[r2SCAN+rVV10] C17H15N3 (P-1): energy separation between the two highest valence bands = 0.05 eV
[r2SCAN+U] Fe3B7O13I (F-43c): average partial charge on iron by Bader partitioning = 1.46 e, average partial charge on boron by Bader partitioning = 2.43 e, average partial charge on oxygen by Bader partitioning = -1.60 e, average partial charge on iodine by Bader partitioning = -0.59 e
[r2SCAN+rVV10] Li2TlScI6 (R3): shortest Sc–I bond length = 2.90 Å, shortest Li–I bond length = 2.93 Å, shortest Tl–I bond length = 3.32 Å
[r²SCAN] MgV4Rh5 (P4/mmm): PDOS(EF) of vanadium 3d orbitals per eV per atom of V = 1.16, PDOS(EF) of rhodium 4d orbitals per eV per atom of Rh = 0.40